Calculated properties

Formula	Symmetry	Case	Theory	Remark	Result
the aqueous cleavage of the Si-N bond of Si(OH)3-NHSiH3 (a cluster model of silicon nitride) by water (helped by NH3)	-	3 further explicit waters, etchant at 1 mol/L, associative path	B3LYP-D4/C-PCM	this method missed its lab check; ωB97M-V's Si-N barriers are far below those from measured etch rates	ΔG at 25 °C from the lower to the upper of the two points defining the ωB97M-V barrier 68.1 kJ/mol
P21/c monoclinic phase of ZrO2 with La dopants at 6.25% of cation sites and charge-neutralizing O vacancies at 1.56% of sites	-	in-plane cell vectors of the polar phase's (001) plane scaled by +1% biaxial strain, own orientation of lowest energy, one special quasi-random Zr30La2O63 cell	DFT-r2SCAN	not checked against measurements	direction-averaged clamped-strain static permittivity 22.0; ε⊥ at constant strain (long axis ∥ film normal, twofold axis in the film plane) 18.3; average high-frequency dielectric constant ε∞ 4.85; minimum principal value of the static relative permittivity tensor at fixed strain 18.1; median principal value of the static relative permittivity tensor, constant strain 23.8; largest principal static εr at constant strain 24.1
bixbyite In2O3	Ia-3	Al on In's site next to C on O's site, charge +4, C1 symmetry, atom: the defect's C, with 2 O and 1 Al as neighbours	DFT-r2SCAN	further local modes may be missing	largest wavenumber from the one-atom partial Hessian (rest of the lattice frozen) 1162 cm^-1; second-highest vibrational wavenumber from the single-atom partial Hessian (all other atoms frozen) 1151 cm^-1; Einstein wavenumber along the softest principal axis (all other atoms fixed) 428 cm^-1
clean Ru(0001) vs. methylated amorphous SiO2 as a proxy for SiOCH, with Si-CH3 and OH densities of 2.8 and 1.4 nm⁻²	-	initial uptake of bis(ethylcyclopentadienyl)ruthenium after the inhibitor pentanenitrile (100 Pa; a layer with a one-molecule gap in each cell wherever it stays), precursor pressure of 10 Pa	transition-state theory on r2SCAN+rVV10 (no better than guessing on published processes)	this method missed its lab check on sticking probabilities; first steps on ideal surfaces, not a film's selectivity; one patch of a glass that a learned potential made; the slab may have a lower form; this approach missed its lab check on selectivity; uptake on Ru(0001) is rough; uptake on SiOCH may be too high	orders of magnitude by which uptake on Ru(0001) is faster than on SiOCH at 250 °C 16.4; orders of magnitude by which uptake on Ru(0001) is faster than on SiOCH at 350 °C 12.9